First-principles data

Calculations on the Si–P complex (SiHf–PSi) in zircon-type hafnium(IV) silicate (lowest-energy configuration for each charge state) with hybrid DFT (HSE06) (remark: the supercell may bias an open shell's anisotropy; its two charges lie on unlike sites or axes; a charge isn't stable at this strain; not checked against measurements) yield a (0/-1) charge transition level above the VBM at -2% biaxial strain in the (001) plane of 5.615 eV.